DFT results

| formula | symmetry | method | calculated band gap [eV] |
|---|---|---|---|
| CaMg2P2O8 | P-3, no. 147 | DFT-HSE06 | 6.8 |